Simulation summary

## diamond cubic Si (space group Fd-3m), N on Si's site next to Pt on Si's site, charge +1, C3v symmetry, local vibrational mode: the only one, 2-fold degenerate
r²SCAN results
ν_harm: 575 cm^-1
ω_harm (64-site cell): 571 cm^-1
harmonic vibrational frequency with the defect's ¹⁴N replaced by ¹⁵N: 561 cm^-1

## OH-terminated amorphous SiO₂ (4.1 OH nm⁻²), band of the rock of CH3 bonded to N (mixed with the antisymmetric N-C stretch of CH3 bonded to N; the 4th highest in wavenumber of 6 such; one mode per cell) at the reacting site after the step O-H* + SiMe2(NMe2)2 → O-SiMe(NMe2)2* + CH4, cell area 1.5 nm²
r²SCAN+rVV10 results
remark: such values missed their lab check in r2SCAN+rVV10; one small patch, and a learned potential made the glass; the product may have lower forms
ν̃_harm: 1062 cm^-1
harmonic frequency with H replaced by D: 828 cm^-1